{"formula": "Y3Ge2Si2 (001) surface", "sg": "#12", "case": "t_film = 6.7 Å", "xc": "DFT (r2SCAN)", "surface energy per unit area [J/m^2]": 1.02}
{"formula": "Pt2PdGe4 (11-20) surface", "sg": "#166", "case": "t_film = 6.0 Å", "xc": "MS-PBEl", "remark": "doubtful: it includes the strain energy of another functional's geometry", "surface energy per unit area [J/m^2]": 0.96}
{"formula": "NaLiZnSe2", "sg": "C2/m", "case": "(010) surface, 8.1 Å film", "xc": "DFT (r2SCAN)", "surface energy per unit area [J/m^2]": 0.50}
{"formula": "MoPd5 (010) surface", "sg": "#65", "case": "t_film = 5.8 Å", "xc": "DFT (PBEsol)", "surface energy per unit area [J/m^2]": 1.70}